DFT results

formula; space group; system; theory; volume [Å³ per atom]
GaAl2S4; P63/mmc; no spin; r2SCAN+rVV10; 20.4
PrNi₇; C2/m; -; r²SCAN; 13.1
CaPuO4; R-3m; -; GGA-PBEsol; 12.2
ordered TaGe₁.₅Si₀.₅; P3₁12; -; r²SCAN; 15.6
KNaSbAsF₁₀; P1; -; r2SCAN+rVV10; 15.2
KNi₃In₄; R3̄m; -; r2SCAN+rVV10; 21.1
Sc15Zr21B4C36; Cm; -; r²SCAN; 12.8
ordered Hg₀.₅Zn₀.₅Te; I4̄2d; -; r2SCAN+rVV10; 31.2
LiCuTe; F4̄3m; -; r2SCAN+rVV10; 19.7
Ba₂VReO₈; I4̄; -; r²SCAN; 16.2
Ba₅BeB₂N₆; I4/mmm; -; r2SCAN+rVV10; 19.5
KMo₂O₄; C2/c; -; r²SCAN; 13.5
Lu3AuO6; P-1; -; r²SCAN; 13.0
SrLaInSeS₃; Pnma; -; r2SCAN+rVV10; 25.2
ZrIn; Cmcm; -; r²SCAN; 22.6
K₂CuGaAs₂; Ibam; -; r2SCAN+rVV10; 25.7